DFT results

| formula | method | r2SCAN electron-phonon resistivity at 300 K in the lowest-resistivity direction [uOhm cm] | r2SCAN electrical resistivity anisotropy ratio (max/min) | ρ_ph(77 K) from Ziman's formula with r2SCAN [uOhm cm] | phonon-limited (1/ρ)(dρ/dT) at T = 300 K from r2SCAN [% per K] | Drude momentum relaxation time at T = 300 K calculated with r²SCAN [fs] | r2SCAN plasma frequency [eV] |
|---|---|---|---|---|---|---|---|
| NaCl-type hafnium monocarbide | r2SCAN | 12.98 | 1.00 | 0.96 | 0.509 | 27.9 | 3.67 |